Simulation summary

free-standing (001) slab of monoclinic (P21/c) ZrO2 with 6 cation layers, p(2×1), clean surfaces, 1 Al on Zr sites plus 1 H interstitial per 54 Å², dopants in the top cation layer by PBEsol on r2SCAN+rVV10 geometries (remark: the same calculation in r2SCAN+rVV10 missed its lab check; includes a lasting rearrangement of the host) → segregation energy from the film's middle (negative if favorable) -1.416 eV per Al
isolated Au(ads) at step B (triangular microfacet) of Ru(0001) by transition-state theory on RPBE with PBEsol's prefactor (remark: the same calculation in r2SCAN+rVV10 missed its lab check on barriers) → rate per path of hopping on the terrace (25 °C) 2.4e+10 s⁻¹, rate per path of hopping on the terrace (100 °C) 5.3e+10 s⁻¹
amorphous phase of In-Ga-Zn-O with 2:3:1 cation stoichiometry, O atom (neighbours Ga at 1.83 Å (which has 4 O), Zn at 1.89 Å (5 O), In at 2.16 Å (5 O); 2.97 Å from the defect) at an O vacancy (charge 0; the missing O was bonded to 2 In and 1 Ga; nearest metals Ga at 1.5 Å, In at 2.4 Å, In at 2.5 Å, Zn at 2.9 Å and Ga at 2.9 Å), broadening = 1 eV, energy calibrated to expt. ZnO peak by r2SCAN with half a core hole (remark: not checked against measurements; a learned potential made the glass) → peak cross-section of the O K-edge absorption (1st of 3 peaks) 1.11 Mb, peak cross-section of the O K-edge absorption (2nd of 3 peaks) 0.98 Mb, peak cross-section of the O K-edge absorption (3rd of 3 peaks) 0.75 Mb
beta-Ga2O3, defect pair of a Ga vacancy defect and interstitial H (Vac_Ga–H_i), Ga sublattice position coordinated by 4 O atoms, mean separation 1.84 Å, total spin magnetization 2 μB (charge state +2), 1 μB (charge state +1) by hybrid DFT (HSE06) (remark: the same atoms are lower as another defect; the carrier changes its orbital on the way; one vibration describes it poorly; the host also self-traps holes; such barriers missed their lab check, and real ones can be far lower) → Marcus capture barrier (hole capture at charge +1) 0.11 eV
pristine platinum (111) substrate, surface Pt atom (bonded to 9 Pt, and to S of the adsorbate; 0.1 Å above the adsorbate-free surface's top heavy atom) beside intact adsorbed EtSH, adsorbed at an areal density of 0.94/nm² by r2SCAN+rVV10 → shortest bond length Pt-Pt 2.81 Å, longest bond length Pt-Pt 2.88 Å, bond length Pt-S (to the adsorbate) 2.27 Å
alpha-quartz GeO2, defect pair of a substitutional F impurity at the O site and a Ge vacancy defect (F_O–Vac_Ge), charge -1, atom: F with 1 Ge at 1.72 Å, part of the defect by r2SCAN ΔSCF (remark: such values missed their lab check, which had only other elements) → core-level F 1s binding-energy shift (relative to F on O's site at charge +1) -3.14 eV, initial-state part of the F 1s shift (relative to F on O's site at charge +1) -3.43 eV, final-state (screening) part of the F 1s shift (relative to F on O's site at charge +1) 0.29 eV
(111) surface of iridium with 25% of its fcc hollows occupied by oxygen in a 2×2 superstructure, C atom (bonded to 3 H and N; C-N 1.38 Å; one of 3 alike) of intact adsorbed Al(NMe2)3, adsorbed at an areal density of 0.98/nm² by RPBE ΔSCF on r2SCAN+rVV10 geometries (remark: its lab check passed, but had no case like this) → core-level C 1s binding energy (from the Fermi level, calibrated to one measured line) 284.71 eV
grain boundary diffusion of Ge along the Σ5 (310)[001] symmetric tilt grain boundary in fcc Au by DFT (r2SCAN) (remark: this method missed its lab check) → energy of the pair of substitutional Ge and a vacancy on Au sites above the most stable state of Ge there 0.11 eV, energy of the Ge interstitial or interstitialcy above the most stable state of Ge there 0.16 eV
wurtzite GaN in P63mc, P on N's site next to interstitial F, charge +3, C1 symmetry, local vibrational mode: the 3rd highest of 5, mainly a stretch of Ga-P, in a phonon gap by HSE06 at r2SCAN's lattice (remark: its lab check passed, but had no case like this; the structure may be metastable in r2SCAN) → harmonic wavenumber 475 cm-1
monoclinic β-Ga2O3 (C2/m) with 1.67% of the Ga atoms replaced by Ce (6.3×10²⁰ cm⁻³), r2SCAN cell dimensions of the dopant-free crystal, periodic neutral dopants on 6-coordinate sites with O ligands, spin-orbit effects excluded by TASK on r2SCAN geometries (remark: not checked against measurements; dopant states pin the Fermi level, so the carrier count is an estimate) → Fermi level above the conduction band edge (undoped host with as many electrons in rigid bands) 0.329 eV, density of states at the Fermi level (undoped host with as many electrons in rigid bands) 7.5e+20 per eV per cm³
H/Ge(111) at 1 ML coverage (one H atop each surface Ge), band of the umbrella of CH3 bonded to N (mixed with the antisymmetric deformation of CH3 bonded to N; 6 modes per cell) at the reacting site after the step Ge-H* + Hf(NMe2)4 → Ge-Hf(NMe2)3* + HNMe2, 1.2 nm² surface cell by r2SCAN+rVV10 (remark: not checked against measurements; the product may have lower forms) → infrared intensity (per cell, field normal to the surface) 6.0 km/mol
CH3 on Te's site in free-standing monolayer 2H-MoTe2 by r2SCAN+rVV10 (remark: the same atoms are lower as another defect; a lower bound, as the guest's own compounds aren't counted; not checked against measurements) → formation energy when neutral (Mo-rich, with C from graphite and H from H2 gas) 1.80 eV, formation energy when neutral (Te-rich, with C from graphite and H from H2 gas) 2.14 eV
gaseous AlCl(OEt), name: chloro(ethoxo)aluminium by binary-encounter-Bethe (BEB) theory on Hartree-Fock orbitals with an ωB97M-V threshold (remark: this method missed its lab check) → peak total electron-impact ionization cross section 12.6 Å²
the reaction Ti(CH3)2(Cp)* → Ti(CH3)(Cp)* + CH3* on Si-terminated TiSi(210) (axes b < c < a) by r2SCAN+rVV10//rev-vdW-DF2 (remark: this method puts whole depositions too far uphill) → reaction energy (each species adsorbed separately) -0.20 eV
the reaction MoCl5* → MoCl4* + Cl* on Si-terminated tetragonal MoSi2(112) precovered with 19.4 Mo per nm², 1.24 nm² cell by rev-vdW-DF2 (remark: this method missed its lab check on clean surfaces' barriers; an adsorbed state may be short-lived; it may split as it lands; the surface itself rearranges; the layer rearranges into a lower form than its reference; the saddle has no imaginary mode on a rigid slab; further bonds break past the saddle) → reverse activation barrier from the separately adsorbed products 1.92 eV
SiHCl3* dissociation into SiHCl2* and Cl* on Si-terminated Mo3Si(110) with 5.9 preadsorbed I atoms per nm², supercell area of 1.35 nm² by RPBE//rev-vdW-DF2 (remark: an adsorbed state may be short-lived; the layer rearranges into a higher form than its reference, and a lower one may exist; only an estimate, as no saddle converged) → reverse activation barrier from the separately adsorbed products 0.28 eV